[HSE06 on r2SCAN+rVV10 geometries] 5-layer stack of WS2 in AbA BcB CbC AcA CbC stacking, sites lettered from the bottom, anions in capitals (remark: not checked against measurements): vacuum-aligned VBM at Γ (upper-side vacuum) = -5.541 eV, layer 1 character of the valence-band maximum (bottom layer = 1) = 6 %, layer 2 character of the valence-band maximum (bottom layer = 1) = 28 %, layer 3 character of the valence-band maximum (bottom layer = 1) = 38 %, layer 4 character of the valence-band maximum (bottom layer = 1) = 23 %, layer 5 character of the valence-band maximum (bottom layer = 1) = 5 %
[LDA] O-doped wurtzite Al0.75Sc0.25N with O on 6.25% of anion sites and charge-compensating vacancies on 2.08% of cation sites, (0001) film at -3% biaxial strain, one quasi-random Al35Sc12N45O3 cell, single domain (remark: not checked against measurements): elastic constant C11 = 339 GPa, elastic constant C12 = 176 GPa, elastic constant C13 = 133 GPa, elastic constant C33 = 313 GPa, elastic constant C44 = 76 GPa
[r2SCAN+rVV10] amorphous SiOCN network in which 11% of the atoms are hydrogen (simulation cell Si40O40N18C10H14), reaction Si-C + NH3 → Si-NH2 + H-C of one molecule with one Si-C bond, at one 1.86 Å bond picked as typical, with the attacked Si bonded to 2 O, 1 N and 1 C, and the leaving C to 2 H and 2 Si at angles of 109°, 110° and 112° to the bond, in the product (remark: the glass is a bond-switching model): distance between the attacked Si and the leaving C = 3.11 Å, d(Si–N) between the attacked atom and the N from the molecule = 1.70 Å, N(molecule)–H(transferred) distance = 2.42 Å, r(leaving C···transferred H) = 1.09 Å
[transition-state theory on rev-vdW-DF2//r2SCAN+rVV10 (no better than guessing on published processes)] Mo(110) (bare) vs. AlN(0001) (top Al atoms: 75% NH2, 25% NH3), initial uptake of MoF6 with no inhibitor, precursor at 10 Pa (remark: this method missed its lab check on sticking probabilities; first steps on ideal surfaces, not a film's selectivity; this approach missed its lab check on selectivity; uptake on AlN may be too low; uptake on Mo(110) may be too high): log10 of the uptake rate ratio of Mo(110) to AlN at 250 °C = 7.5, log10 of the uptake rate ratio of Mo(110) to AlN at 400 °C = 6.9, log10 of the uptake rate ratio of Mo(110) to AlN at 550 °C = 6.4
[CCSD(T)//PBE0-D3(BJ)] gas-phase reaction GaMe2(OiPr) → GaHMe2 + Me2CO (remark: not checked against measurements; the saddle lies below the separated products): one-step enthalpic barrier at 298 K = 121.9 kJ/mol
[r2SCAN with half a core hole] glassy InGaZnO4, O atom (neighbours Ga at 1.85 Å (which has 4 O), Zn at 2.05 Å (5 O), In at 2.17 Å (5 O), In at 2.42 Å (5 O)), defect-free, quenched sample 6, 1 eV broadening, energy scale calibrated to ZnO's measured peak (remark: not checked against measurements; a learned potential made the glass): absolute height of the 1st of 3 peaks in the oxygen K-edge absorption spectrum = 1.01 Mb, σ_abs at O K-edge peak 2 of 3 = 1.07 Mb, O K-edge absorption cross section at the 3rd of 3 peaks = 0.69 Mb
[PBE0-D3(BJ)//ωB97X-D3(BJ)] the gas-phase dissociative electron attachment e⁻ + α-terpinene → C9H13⁻ (SMILES C[CH]C1=CC=C(C)CC1) + CH3, parent molecule: 1-isopropyl-4-methyl-1,3-cyclohexadiene (remark: not checked against measurements): thermochemical threshold Eth(0 K) = 2.08 eV
[r2SCAN-D4//PBE0-D3(BJ)] gas-phase reaction HfCp(NMe2)3 + H2O → Hf(NMe2)3(OH) + CpH (remark: not checked against measurements): ΔH_rxn at 298 K = 11.9 kJ/mol